{"formula": "PrIr4B4", "sg": "P42/n", "xc": "r2SCAN", "remark": "4f levels left out", "bandgap calculated with spin–orbit coupling (SOC) [eV]": 0.00}
{"formula": "YMnCuGe2", "sg": "I-4m2", "xc": "r2SCAN", "ε′(633 nm)": 3.1, "imaginary permittivity ε″ at 633 nm": 17}
{"formula": "KCaCrF6", "sg": "P-31c", "xc": "r2SCAN+U", "mean K Bader volume [Å3]": 20.7, "mean Ca Bader volume [Å3]": 12.2, "mean Cr Bader volume [Å3]": 7.5, "mean F Bader volume [Å3]": 17.2}
{"formula": "K2Ba2NpO6", "sg": "C2/m", "xc": "r2SCAN", "E_hull [meV atom⁻¹]": 46, "cohesive energy of the solid [eV/atom]": 5.21, "ρ [g/cm3]": 4.88, "ΔH_f (incl. SOC) [eV/atom]": -2.764}
{"formula": "VCuSi", "sg": "Pnma", "xc": "r2SCAN", "nearest-neighbour bond length d(Cu–Si) [Å]": 2.29, "nearest-neighbour bond length d(V–Si) [Å]": 2.51}
{"formula": "Sc2AgC", "sg": "R-3m", "xc": "r2SCAN", "ω_p [eV]": 3.41, "r.m.s. Fermi speed [×10⁵ m/s]": 4.32, "product of resistivity and mean free path [×10⁻¹⁶ Ω m²]": 21.5, "ω_p,min [eV]": 2.38, "maximum plasma frequency [eV]": 3.82, "figure of merit ρλ along the optimal transport axis [×10⁻¹⁶ Ω m²]": 18.6}
{"formula": "Mn2Fe", "sg": "Cm", "xc": "r2SCAN", "ρλ along the worst axis [×10⁻¹⁶ Ω m²]": 59.8}
{"formula": "manganese tetrafluoride", "sg": "I41md", "xc": "r2SCAN+U", "Mn atomic magnetic moment μ(Mn) [μB]": 2.38}
{"formula": "Ac2O2S", "sg": "P-3m1", "xc": "r2SCAN", "number of electrons in occupied 6d states per Ac atom": 1.2, "DOS-weighted average of E − E_VBM over occupied Ac 6d states [eV]": -1.79, "number of electrons in occupied 5f states per Ac atom": 0.4, "DOS-weighted average of E − E_VBM over occupied Ac 5f states [eV]": -1.26, "number of electrons in occupied 2p states per O atom": 4.7, "DOS-weighted average of E − E_VBM over occupied O 2p states [eV]": -1.55}
{"formula": "Ba2Pd5As4", "sg": "Fmmm", "xc": "r2SCAN", "ρλ along the worst axis [×10⁻¹⁶ Ω m²]": 28.1}
{"formula": "Nb2VPd", "sg": "P4/mmm", "xc": "r2SCAN", "spectral width of the indefinite-permittivity range [eV]": 0.00, "⟨ε_2^inter⟩ (800–2500 nm)": 47}
{"formula": "Y3Te4", "sg": "C2/m", "xc": "r2SCAN+rVV10", "N(E_F) with SOC [per eV per atom]": 0.31}